DFT results

the gas-phase ligand exchange MoOF4 + SiH2Cl2 → MoH(O)F3 + SiHCl2F by ωB97M-V//ωB97X-D3(BJ) (remark: not checked against measurements) → H(products) − H(reactants) at 298 K -37.3 kJ mol⁻¹, ΔG of reaction at 100 °C and 1 bar -44.8 kJ mol⁻¹, ΔG of reaction at 200 °C and 1 bar -46.9 kJ mol⁻¹, ΔG of reaction at 300 °C and 1 bar -49.1 kJ mol⁻¹, ΔG of reaction at 400 °C and 1 bar -51.2 kJ mol⁻¹
gas-phase reaction AsH2(OH) → AsH + H2O by PBE0-D3(BJ) (remark: not checked against measurements) → molar enthalpy of reaction, Δ_rH_m, at 298 K 118.7 kJ mol⁻¹, entropy of reaction, ΔS_rxn (T = 298 K, P = 1 bar) 134 J/(mol K)